Calculated properties

r2SCAN meta-GGA predicts that an O vacancy (charge +1; the missing O was bonded to 2 In and 2 Zn; nearest metals Zn at 1.8 Å, In at 2.0 Å, Zn at 2.1 Å, In at 2.4 Å and Ga at 3.4 Å) in amorphous InGaZnO4 (cooled at 270 K/ps) (remark: not checked against measurements; a learned potential made the glass; it may ionize in a larger cell; this form is never the stable one in HSE06) has a standard deviation of the whole ESR pattern from In, Ga and H hyperfine splittings of 235.9 mT, a standard deviation of the whole ESR pattern from In, Ga and H hyperfine splittings (without the nucleus that adds most) of 39.8 mT and a participation ratio of the spin (as a share of a cell of about 170 atoms) of 0.092.